Within r2SCAN+rVV10, Mg2P2Se6 [R-3] (at 600 K) is found to have a 50% thermal conductivity accumulation frequency of 46 1/cm and a 90% thermal conductivity accumulation frequency of 83 1/cm.

Within r²SCAN, ordered Ba0.75Sr2.25AlO4F [No. 89] (T = 300 K) is found to have a 50% thermal conductivity accumulation frequency of 58 1/cm and a 90% thermal conductivity accumulation frequency of 355 1/cm.

Within r²SCAN, Sr3NF3 [No. 221] (T = 300 K) is found to have a 50% thermal conductivity accumulation frequency of 54 1/cm and a 90% thermal conductivity accumulation frequency of 195 1/cm.

Within r²SCAN, berthierite (FeSb2S4) (T = 300 K) is found to have a 50% thermal conductivity accumulation frequency of 35 1/cm and a 90% thermal conductivity accumulation frequency of 94 1/cm.

Within r2SCAN+U, CuCr3O8 (copper chromium oxide) [No. 12] (T = 300 K) is found to have a 50% thermal conductivity accumulation frequency of 77 1/cm and a 90% thermal conductivity accumulation frequency of 282 1/cm.

Within r²SCAN, BaMgO2 (barium magnesium oxide) [No. 152] (T = 600 K) is found to have a 50% thermal conductivity accumulation frequency of 46 1/cm and a 90% thermal conductivity accumulation frequency of 309 1/cm.

SrMoO4 (strontium molybdenum oxide) [No. 63] (T = 300 K) was studied in r²SCAN, where its 50% thermal conductivity accumulation frequency equals 52 1/cm and its 90% thermal conductivity accumulation frequency equals 127 1/cm.

Within r²SCAN, NdZnPO [No. 166] (T = 600 K) is found to have a 50% thermal conductivity accumulation frequency of 52 1/cm and a 90% thermal conductivity accumulation frequency of 120 1/cm.

Within r2SCAN+rVV10, ordered Hg0.25Cd0.75Se [No. 215] (T = 300 K) is found to have a 50% thermal conductivity accumulation frequency of 41 1/cm and a 90% thermal conductivity accumulation frequency of 103 1/cm.

Within r²SCAN, antiperovskite Sc3InN [Pm-3m] (at 300 K) is found to have a 50% thermal conductivity accumulation frequency of 98 1/cm and a 90% thermal conductivity accumulation frequency of 208 1/cm.

Within r2SCAN+U, MgFeGe2O6 [C2/c] (at 300 K) is found to have a 50% thermal conductivity accumulation frequency of 69 1/cm and a 90% thermal conductivity accumulation frequency of 184 1/cm.

Ba2HfSe2S2 [No. 139] (T = 300 K) was studied in r2SCAN+rVV10, where its 50% thermal conductivity accumulation frequency equals 49 1/cm and its 90% thermal conductivity accumulation frequency equals 153 1/cm.